crystal  space group  case  theory  result
W2MoSi6  C222  (0 0 1) face, 6.6 Å film  GGA-PBE  mean nearest-neighbor separation 2.536 Å; vertical distance between the film's topmost and bottommost nuclei 4.546 Å; minimum atomic pair distance r_min 2.454 Å
ordered Sn0.5Ge0.5O2  P-421m  (1 0 0) face, 4.7 Å film  PBE+D3(BJ)  valence band maximum below the vacuum level 8.35 eV
rock-salt LaTe  Fm-3m  I_Te, 1 in 16  AM05  average DOS within approximately ±0.4 eV of the Fermi level 0.695 states/eV per atom
ordered Al0.25Ga0.75Sb  P-43m  -  GGA-PBE  cell parameter a 6.215 Å